crystal; case; theory; remark; maximum recoil energy E_r,max of O slab atoms [eV]; maximum recoil energy E_r,max of Si slab atoms [eV]; maximum recoil energy E_r,max of C slab atoms [eV]; maximum recoil energy E_r,max of H slab atoms [eV]
amorphous SiO2 with 4.1 nm⁻² Si-CH3; one impact of a neutral 25 eV Ar atom, incident along the normal, on a line that passes 0.98 Å from H 1.2 Å above the top and 1.54 Å from H 1.4 Å above the top, slab at 0 K; r2SCAN molecular dynamics; "the total energy wasn't well conserved; one trajectory, not a mean; a learned potential made the glass"; 0.72; 1.88; 4.09; 0.68